DFT results

* NiAgGaAl (space group No. 216): HSE06 computed band gap 0.0 eV
* RbTlSn2Cl6 (space group R3): PBEsol static dielectric constant 18
* CaCd2GeSi (space group No. 107), on the lattice of CaAg2GeSi: HSE12+SOC density of states within about 0.2 eV of the Fermi level 0.206 states/eV per atom
* Ba2AgCuAs2 (space group P-6m2): MACE-MPA-0 (machine-learned potential) formation energy -0.8 eV per atom
* Y2VAsO8 (space group No. 119): r2SCAN+D3(BJ)-ATM mean electron effective mass 2.14 electron masses
* RbLiCl2 (space group No. 129): PET-OMat-S (machine-learned potential) lowest optical phonon at the zone centre (negative if imaginary) 36.93 cm⁻¹
* Li2BaSnO4 (space group No. 121): rigid-ion Morse (force field) elastic constant C44 10.20 GPa, Poisson's ratio (Hill average) 0.362, longitudinal speed of sound in a polycrystal 4.424 km/s, transverse speed of sound in a polycrystal 2.059 km/s, elastic Debye temperature 287.1 K
* BeZnPbSiAs4 (space group No. 82): MACE-MPA-0 (machine-learned potential) lowest optical phonon at the zone centre (negative if imaginary) 67.55 cm⁻¹